Simulation summary

| crystal | symmetry | case | functional | remark | result |
|---|---|---|---|---|---|
| gas-phase reaction Ni(EtCp)2 + NH3 → Ni(EtCp)(NH2) + EtCpH | - | - | ωB97M-V//PBE0-D3(BJ) | not checked against measurements; the barrier from the reactants' complex may be much higher | activation enthalpy at 298 K (one step, from separated reactants) 128.0 kJ/mol; Gibbs energy of activation at 298 K and 1 bar (one step, from separated reactants) 173 kJ/mol; Gibbs energy of activation at 500 K and 1 bar (one step, from separated reactants) 204 kJ/mol; Gibbs energy of activation at 700 K and 1 bar (one step, from separated reactants) 236 kJ/mol |
| Ruddlesden-Popper phase Sr3Hf2O7 | - | (001) film at -2% biaxial strain, space group C2/c, the ideal Ruddlesden-Popper cell's axes a ≤ b | PBEsol | the same calculation in r2SCAN+rVV10 missed its lab check; r2SCAN+rVV10 missed a lab check of how strain shifts anatase's soft mode | soft-mode frequency along a 101 cm-1; soft-mode frequency along b 101 cm-1; soft-mode frequency along c 249 cm-1; soft-mode share of the ionic permittivity along a 0.31; soft-mode share of the ionic permittivity along b 0.31; soft-mode share of the ionic permittivity along c 0.37 |
| breakdown of CH3NH2 already adsorbed on rhodium (111) into CH3* and NH2* | - | - | rev-vdW-DF2 | - | C-N distance in the transition state (breaking bond) 1.90 Å; magnitude of the transition state's imaginary frequency (rigid slab) 623 cm-1; net Bader charge on the adsorbate in the transition state 0.03 e; zero-point correction to the forward barrier -0.14 eV |
| [Cu(C3H5O3)(H2O)4]⁺(aq) | - | octahedral, doublet, ligand bound by 1 alcohol OH and 1 carboxyl O, protonated at coordinated alcohol O; ligand, in any protonation state: L-lactate | B3LYP-D4/C-PCM with no outer waters | - | O-H bond length of the most positive H 0.973 Å; zero-point energy 476.7 kJ/mol; coordination number of Cu 6 |
| amorphous-phase InGaZnO4 | - | O atom (neighbours Ga at 1.80 Å (which has 4 O), Ga at 1.90 Å (5 O), Zn at 1.93 Å (4 O); 3.62 Å from the defect) at an O vacancy holding one H (charge -1; as H on metal; the missing O was bonded to 2 In, 1 Ga and 1 Zn; nearest metals In at 2.1 Å, Ga at 2.1 Å, Zn at 2.2 Å, In at 2.3 Å and Zn at 3.3 Å) | HSE06 ΔSCF on r2SCAN geometries | not checked against measurements; a learned potential made the glass; it may ionize in a larger cell; metals trap two of the electrons, and in HSE06 such forms are almost never as stable as charge +1; without the cell's charged background, about 0.2 eV higher per unit of positive charge | core-level O 1s binding-energy shift (relative to its element's mean in the defect-free film) -0.04 eV |
| monoclinic hafnium dioxide | P21/c | substitutional tellurium on the oxygen site (TeO), on the O site with 3 Hf neighbours at a mean 2.08 Å, net spin 1 μB at charge +1 and 0 μB at charge 0 | HISS | it has rearranged away from the named sites; one charge is never the lowest (negative U); this method missed its lab check | transition level above valence band (+1/0) 3.18 eV; transition level below conduction band (+1/0) 3.40 eV |
| amorphous InGaZnO_x (In/Ga/Zn molar ratio 2/3/1) | - | O atom (bonded to 2 In, 1 Ga and 1 Zn; 3.59 Å from the defect) at interstitial H (charge -1; as a hydroxyl; nearest metals Ga at 2.3 Å, Ga at 2.4 Å, Ga at 2.5 Å, In at 2.5 Å and In at 2.8 Å) | r2SCAN | such values missed their lab check; a learned potential made the glass; it may ionize in a larger cell; metals trap two of the electrons, and in HSE06 such forms are almost never as stable as charge +1 | quadrupole coupling C_Q of ¹⁷O 3.03 MHz; field-gradient asymmetry η 0.30 |
| A-lanthanum(III) oxide | - | vacant oxygen site (VO), charge -1, spin 1/2, on the O site with 6 La at a mean 2.73 Å, about C3v symmetry, nucleus: La with 7 O at 2.37 to 2.82 Å, with the most spin, mean of 3 alike | HSE06 | this charge is never the stable one; the defect's images may have set the spin's place | net spin on the atom (in its Voronoi cell) 0.079 electrons; net p spin on the atom (in its PAW sphere) 0.003 electrons; net d spin on the atom (in its PAW sphere) 0.034 electrons; net f spin on the atom (in its PAW sphere) 0.009 electrons |